Calculated properties

La2ZrO5 (Pnma) by MPB, on r²SCAN with the gap of HSE06 -> least pitch of two waveguides at 532 nm 995 nm
Os3Sn7 (Im-3m), (321) surface by r2SCAN -> work function 4.34 eV
InSn2I5 (I4/mcm), (101) surface by r²SCAN+rVV10 -> surface energy 0.21 J/m²
calcite-type vanadium borate, (10-14) surface by r2SCAN -> surface energy 1.04 J/m²
chalcopyrite magnesium silicon arsenide, temperature: 300, mass of: Mg, mass: 112.4 by Boltzmann equation in r²SCAN, with Mg's mass set to 112.4 -> mean lattice thermal conductivity at 300 K by the Boltzmann equation in r2SCAN, with one element's mass changed 10.40 W/(m K), lattice thermal conductivity in its best direction at 300 K by the Boltzmann equation in r2SCAN, with one element's mass changed 10.78 W/(m K), lattice thermal conductivity in its worst direction at 300 K by the Boltzmann equation in r2SCAN, with one element's mass changed 9.62 W/(m K), ratio of the best direction's lattice thermal conductivity to the worst's at 300 K by the Boltzmann equation in r2SCAN, with one element's mass changed 1.12, mean lattice thermal conductivity with one isotope of each element at 300 K by the Boltzmann equation in r2SCAN, with one element's mass changed 10.86 W/(m K), mean width of the phonons, as a share of their frequency, at 300 K by the Boltzmann equation in r2SCAN, with one element's mass changed 0.72 %
FeCo5Al4 (R-3m) by r²SCAN, for the best-conducting or the mean polarisation (remark: above a zero of ε1 at 0.57 eV that is too damped to count) -> energy of the lowest plasmon for the best-conducting or the mean polarisation 18.97 eV
pyrochlore lutetium stannate, temperature: 300, grain: 20 by Boltzmann equation in PET-MAD, on a structure that the potential relaxed and DFT didn't -> mean lattice thermal conductivity in grains of 20 nm at 300 K by the Boltzmann equation in a learned potential 1.85 W/(m K)
Sc4TaRu5 (P4/mmm), (111) surface by r2SCAN -> surface energy 2.37 J/m²
ScAg5 (P-62m) by linear response in r²SCAN -> electron-phonon coupling λ 0.36
Al2SiTe (P-3m1) by r²SCAN+rVV10 with independent particles and HSE06's gap, at long wavelengths -> long-wave birefringence by independent particles 0.131, long-wave refractive index by independent particles 3.21
Fe5Co3 (Im-3m) by r2SCAN -> share of the positive part of the expansion at 300 K that modes with a negative Grüneisen parameter cancel, by r2SCAN 0.00 %, mean linear thermal expansion at 300 K in the full quasi-harmonic approximation by r2SCAN 9.7 10⁻⁶/K
Zr2Ge (I4/mcm), (211) surface by PBEsol -> work function 4.08 eV
RhSnS (P21/c) by HSE06, with r²SCAN's spin-orbit correction -> calculated band gap in the photodiode 0.56 eV
CaPd6Sn4 (R-3m) by r²SCAN+rVV10 -> formation energy -0.56 eV per atom
Y3InN (Pm-3m), (110) surface by r2SCAN -> work function 2.71 eV
YIn3N4 (Cm), (10-1) surface by r2SCAN -> surface energy 1.38 J/m²
distrontium germanide (Fm-3m), (110) surface by r2SCAN -> surface energy 0.59 J/m²
LiMgIn (P3m1) by r²SCAN, from the optical spectrum -> plasma energy of the free electrons 5.88 eV
BaGaAlO4 (C2) by DD-RSH-CAM with spin-orbit coupling -> calculated excess of the least direct gap over the band gap by DD-RSH-CAM 0.00 eV
CuZn2AlTe4 (I-4) by HSE06 -> calculated band gap 2.10 eV
Nb4NiGa (P4/mcc) by r2SCAN -> magnetic moment 0.00 μB per atom
WCoB (Pnma) by anisotropic Eliashberg theory in r²SCAN -> superconducting temperature by anisotropic Eliashberg theory in r2SCAN 0.0 K
Na2MgSi3O8 (P21) by GW (G0W0 from r²SCAN) -> calculated band gap 8.12 eV
ZnPt3O6 (Cmmm) by Boltzmann equation in the hybrid HSE06 -> share of the lattice thermal conductivity that is tunnelling between modes at 300 K by the Boltzmann equation in HSE06 0.90 %, ratio of the best direction's lattice thermal conductivity to the worst's at 300 K by the Boltzmann equation in HSE06 1.81, lattice thermal conductivity in its worst direction at 300 K by the Boltzmann equation in HSE06 16.93 W/(m K), mean width of the phonons, as a share of their frequency, at 300 K by the Boltzmann equation in HSE06 1.32 %, mean lattice thermal conductivity in HSE06 at 300 K 23.3 W/(m K)